{"formula": "NiGa/ZnSe (110) interface", "xc": "r2SCAN with HSE06 band edges", "remark": "this method failed a lab check: a barrier's change between two contacts on one III–V crystal; this method failed a lab check: a barrier's change between two nitrides or other such compounds on Si or Ge", "Schottky barrier height for electrons [eV]": 1.18, "Schottky barrier height for holes [eV]": 1.11}
{"formula": "Cm ScAl3N4(010) [wurtzite (11-20)] on Cmcm CsCuO(110)", "xc": "r2SCAN+rVV10 with HSE06 band edges", "Ev(ScAl3N4) - Ev(CsCuO) [eV]": -2.05, "Ec(ScAl3N4) - Ec(CsCuO) [eV]": 0.806}
{"formula": "cubic TaTc", "sg": "Pm-3m, #221", "xc": "r2SCAN meta-GGA", "density ρ [g/cm3]": 14.52, "energy relative to the most stable decomposition products [meV/atom]": -181, "cohesive energy [eV atom⁻¹]": 7.69, "total density of states (TDOS) at EF [per eV per atom]": 0.21}
{"formula": "hexagonal CoZn3", "sg": "P63/mmc, #194", "xc": "r2SCAN meta-GGA", "highest magnetic moment on any atom [μB]": 1.50, "saturation magnetisation μ_0M_s [T]": 0.00, "Fermi-level spin polarization magnitude [%]": 0.00, "min(E_non-FM) − EFM [meV per magnetic atom]": -67}
{"formula": "hexagonal Co (0001) contact on InP (110)", "xc": "r2SCAN+rVV10 with HSE06 band edges", "remark": "this method failed a lab check: a barrier's change between two metals on one substrate", "Schottky barrier height for electrons [eV]": 0.149, "Schottky barrier height for holes [eV]": 1.23, "expt.": "Co on InP: Schottky barrier for electrons 0.46 eV ((100) face, 300 K, n-type, chemically etched surface, I-V), Schottky barrier for holes 0.81 eV ((100) face, 300 K, p-type, chemically etched surface, I-V)"}
{"formula": "CaF2 (110)/NaMgF3 (010), lattice match 2", "xc": "r2SCAN+rVV10 with HSE06 band edges", "Ev(CaF2) - Ev(NaMgF3) [eV]": -0.0660, "Ec(CaF2) - Ec(NaMgF3) [eV]": -0.183}
{"formula": "AgNbO3/PbGe0.25Hf0.75O3 heterojunction, strained to PbGe0.25Hf0.75O3 (001)", "xc": "a dielectric-dependent hybrid+SOC", "Ev(AgNbO3) - Ev(PbHf0.75Ge0.25O3) [eV]": 0.0416, "computed bandgap of AgNbO3 [eV]": 2.20, "computed bandgap of PbGe0.25Hf0.75O3 [eV]": 3.19}
{"formula": "Xe (110)/NbFeSb (110)", "xc": "r2SCAN+rVV10 with HSE06 band edges", "Ev(Xe) - Ev(NbFeSb) [eV]": -4.54, "Ec(Xe) - Ec(NbFeSb) [eV]": 1.18}
{"formula": "SrSn0.5Ti0.5O3/AgNbO3 on SrTiO3(001)", "xc": "a dielectric-dependent hybrid+SOC", "Ev(SrSn0.5Ti0.5O3) - Ev(AgNbO3) [eV]": -1.23, "computed bandgap of SrSn0.5Ti0.5O3 [eV]": 5.31, "computed bandgap of AgNbO3 [eV]": 2.18}
{"formula": "P-3m1 NiTe2(0001) on Fd-3m Ge(111)", "xc": "r2SCAN+rVV10", "d_min (film–substrate) [Å]": 2.68}
{"formula": "Fm-3m PaAs(100) on P63/mmc CuAlO2(10-10)", "xc": "r2SCAN+rVV10", "d_min (film–substrate) [Å]": 2.22, "dipole potential step across the interface [eV]": -0.496}
{"formula": "InSe (0001) [P63/mmc]/Rb2PtS2 (011)", "xc": "r2SCAN+rVV10", "interface separation energy [J/m2]": 0.299, "d_min (film–substrate) [Å]": 3.39, "dipole potential step across the interface [eV]": 1.77}
{"formula": "NbSe2 (0001)/CeO2 (111)", "xc": "r2SCAN+rVV10", "remark": "this method failed a lab check: work of separation", "interface separation energy [J/m2]": 0.391}
{"formula": "Cu (100)/Ga2AsP (001) [zincblende (100)]", "xc": "r2SCAN+rVV10", "d_min (film–substrate) [Å]": 2.35, "dipole potential step across the interface [eV]": 0.133}
{"formula": "IrO2 (100)/YCrO3 (100), lattice match 2", "xc": "r2SCAN+rVV10", "remark": "this method failed a lab check: work of separation", "interface separation energy [J/m2]": 3.14}
{"formula": "β-Al1.25In0.25Ga0.5O3/β-Ga1.75Al0.25O3 heterojunction, strained to β-Ga2O3 (001)", "xc": "a dielectric-dependent hybrid+SOC", "Ec(β-Ga1.75Al0.25O3) - Ec(β-Al1.25In0.25Ga0.5O3) [eV]": -0.473, "computed bandgap of β-Al1.25In0.25Ga0.5O3 [eV]": 5.92, "computed bandgap of β-Ga1.75Al0.25O3 [eV]": 5.23}
{"formula": "monoclinic cesium fluorosulfonate", "sg": "P21/c, #14", "xc": "an optimally tuned hybrid (PBE-based, with a spin-orbit correction)", "min. direct gap minus Eg (optimally tuned hybrid DFT) [eV]": 0.00}
{"formula": "LaNi2 (100)/Cu2ZnGeS4 (001)", "xc": "r2SCAN+rVV10", "remark": "this method failed a lab check: work of separation", "interface separation energy [J/m2]": 2.71}
{"formula": "Cu2CdSnS4 (001)/AgCuS (010)", "xc": "r2SCAN+rVV10 with HSE06 band edges", "Ev(Cu2CdSnS4) - Ev(AgCuS) [eV]": -0.0156, "Ec(Cu2CdSnS4) - Ec(AgCuS) [eV]": -0.0743}
{"formula": "CdHf on amorphous ZrO2", "xc": "r2SCAN with HSE06 band edges", "remark": "a learned potential made the glass; doubtful", "Schottky barrier height for holes [eV]": 4.17}
{"formula": "CdZnTe2 (100) [zincblende (110)]/SnTe (110)", "xc": "r2SCAN+rVV10 with HSE06 band edges", "Ev(CdZnTe2) - Ev(SnTe) [eV]": -0.730, "Ec(CdZnTe2) - Ec(SnTe) [eV]": 0.545}
{"formula": "cubic FeNi3S4", "sg": "P-43m, #215", "xc": "r2SCAN meta-GGA", "bulk modulus [GPa]": 54}
{"formula": "Rh on CdTe(001)", "xc": "r2SCAN with HSE06 band edges", "remark": "this method failed a lab check: a barrier's change between two contacts on one III–V crystal; this method failed a lab check: a barrier's change between two nitrides or other such compounds on Si or Ge", "Schottky barrier height for electrons [eV]": 0.378, "Schottky barrier height for holes [eV]": 0.865}
{"formula": "Bi2OS2 (001)/BaSnO3 (100)", "xc": "r2SCAN+rVV10", "interface separation energy [J/m2]": 1.51, "d_min (film–substrate) [Å]": 2.55, "dipole potential step across the interface [eV]": 0.189}
{"formula": "ZnSnP2 (110)/orthorhombic perovskite BaTiO3 (010)", "xc": "r2SCAN+rVV10 with HSE06 band edges", "Ev(ZnSnP2) - Ev(BaTiO3) [eV]": 3.20, "Ec(ZnSnP2) - Ec(BaTiO3) [eV]": 1.41}
{"formula": "Ge2Sb2Te5 (0001)/AlNbO4 (001)", "xc": "r2SCAN+rVV10", "interface separation energy [J/m2]": 0.287, "d_min (film–substrate) [Å]": 3.43, "dipole potential step across the interface [eV]": 0.00455}
{"formula": "Mo3Ga (110)/trigonal GeO2 (10-11)", "xc": "r2SCAN+rVV10", "d_min (film–substrate) [Å]": 2.01, "dipole potential step across the interface [eV]": -0.633}
{"formula": "Al0.75In0.25Sb/InAs heterojunction, strained to AlAs0.1875Sb0.8125 (001)", "xc": "HSE06+SOC", "Ec(InAs) - Ec(In0.25Al0.75Sb) [eV]": -1.33, "Ev(In0.25Al0.75Sb) - Ev(InAs) [eV]": 0.433, "computed bandgap of Al0.75In0.25Sb [eV]": 1.20, "computed bandgap of InAs [eV]": 0.307}
{"formula": "bilayer CoI2", "xc": "r2SCAN+rVV10", "separation work [J/m2]": 0.219, "shear-mode force constant per unit area [GPa/nm]": 9.38, "interlayer gap measured between outermost atom centers [Å]": 3.54}
{"formula": "ThSe (100)/Fe4N (100)", "xc": "r2SCAN+rVV10", "interface separation energy [J/m2]": 2.24, "d_min (film–substrate) [Å]": 2.43, "work function difference (ThSe minus Fe4N) [eV]": -1.53}
{"formula": "Pt3Ge2 (001)/PbS (111)", "xc": "r2SCAN+rVV10", "remark": "this method failed a lab check: work of separation", "interface separation energy [J/m2]": 0.846}
{"formula": "Cu (111)/V (110), lattice match 2", "xc": "r2SCAN+rVV10", "interface separation energy [J/m2]": 4.20, "d_min (film–substrate) [Å]": 2.42, "work function difference (Cu minus V) [eV]": 0.0972}